Calculated properties

We ran HISS on At1 Ba2 K1 O6 [R3̄] and found that its electron effective mass m* is 0.74 m_e.
We ran DFT (r2SCAN) on TiRuGa [Imma] and found that its calculated VBM–CBM gap is 0.00 eV.
We ran DFT (LDA) on Mg2 S2 Te3 Zn3 [R3m] and found that its average volume per atom is 25.8 Å^3/atom.
When Au1 In1 Ti1 [F4̄3m] is calculated with r²SCAN0, the calculated VBM–CBM gap is 1.50 eV.
When S2 Sb2 Se1 [Pnnm] is calculated with mBEEF (remark: doubtful: it includes the strain energy of another functional's geometry), the formation energy is -0.15 eV per atom.
We ran r²SCAN+D3(BJ) on Hf1 S8 V2 W1 [Pmm2] (in the V₂TiWS₈ lattice) and found that its net magnetic moment μ is 0.14 μB per atom.
When SnPtS3Se [C2/m] is calculated with DFT-PBEsol, the aggregate shear-wave velocity VS is 2.120 km/s and the θD from the mean sound velocity is 247.5 K.
We ran HSE06+D3 on Bi1 Cl1 Se1 [Pmmn] (remark: without LO-TO splitting) and found that its highest phonon wavenumber at q = 0 (without LO–TO splitting) is 222 cm⁻¹.
We ran HISS on ordered Mg₀.₂₅Cd₀.₇₅Te [Pmm2] (+3.6% [001]/[010] shear strain) and found that its calculated smallest direct gap is 2.201 eV, its strain energy is 2.966 meV/atom and its shear stress is 0.766 GPa.
We ran HISS on Al3 Hf2 Zn1 [R3̄m] and found that its density of states within about 0.2 eV of the Fermi energy is 0.277 states/eV per atom.
We ran mBEEF on Ag7In [Fm-3m] and found that its density of states within about 0.2 eV of the Fermi energy is 0.193 states/eV per atom.
We ran DFT (r2SCAN) on Bi1 Lu1 O8 V2 [I4̄m2] and found that its electron effective mass m* is 1.58 m_e.